Calculated properties

Formula	Space group	System	Functional	Highest power factor normalised by the relaxation time at 300 K [×10¹⁰ W/(m K² s)]	Highest power factor normalised by the relaxation time at 600 K [×10¹⁰ W/(m K² s)]	Highest power factor normalised by the relaxation time at 900 K [×10¹⁰ W/(m K² s)]
dolomite-type SrSn(BO<sub>3</sub>)<sub>2</sub>	R-3	positive charge carriers (holes)	HSE06 + spin-orbit coupling	19	28	31